DFT results

| Compound | Space group | Case | Functional | Result | lab value |
|---|---|---|---|---|---|
| tetragonal Rb2CuRhBr6 | I4/m, tetragonal | - | HSEsol | computed band gap 1.38 eV | - |
| orthorhombic Cs2AgBiBr6 | Cmcm, orthorhombic | - | HSEsol | net magnetic moment 0.00 μB per atom | - |
| orthorhombic Na2PbI4 | Cmmm, orthorhombic | - | r2SCAN+rVV10 | net magnetic moment 0.00 μB per atom | - |
| tetragonal Na3Nb(O2)4 | I-42m, tetragonal | - | DFT-r2SCAN | volume 12.2 Å³ per atom | - |
| KAcF4 | I41/amd | - | DFT-r2SCAN | volume 18.3 Å³ per atom | - |
| orthorhombic LaBC7 | Ama2, orthorhombic | - | DFT-PBE | net magnetic moment 0.00 μB per atom | - |
| tetragonal Li4TlI5 | I4/m, tetragonal | - | r2SCAN+rVV10 | volume 30.5 Å³ per atom | - |
| monoclinic Fe3O4F | C2/c, monoclinic | - | DFT-r2SCAN | formation energy -1.79 eV per atom | - |
| orthorhombic CsRb2F6 | Immm, orthorhombic | - | PBE0 | largest atomic moment 0.48 μB; magnetisation 0.00 T; lead of parallel spins over the best other order 0.0 meV per magnetic atom | - |
| monoclinic SrBi2O4 | C2/m, monoclinic | - | r2SCAN+rVV10 | volume 17.8 Å³ per atom | - |
| CaGaN | P4/nmm | - | DFT-r2SCAN | density 4.32 g/cm³; energy above competing phases -15 meV/atom; states at Fermi level 0.14 per eV per atom | CaGaN (phase not stated): density 4.29 g/cm³ (tetragonal) |
| hexagonal Na3As | P63/mmc, hexagonal | - | AFQMC on cohesion (against r2SCAN) | correction by AFQMC to the cohesive energy -0.01 eV per atom | - |
| monoclinic Pb2ZnMoO6 | Cm, monoclinic | - | DFT-HSE06 | computed least direct gap 3.28 eV | - |
| CaB2C2 | I4/mcm | no spin | DFT-r2SCAN | computed band gap 0.67 eV | - |
| Rb2MoF6 | P-3m1 | element: Mo | r2SCAN+U+V | mean U by linear response in r2SCAN 2.93 eV; mean V to the ligands by linear response in r2SCAN 1.80 eV | - |
| monoclinic Cu2O(PO4) | C2/m, monoclinic | - | DFT-r2SCAN | volume 11.5 Å³ per atom | - |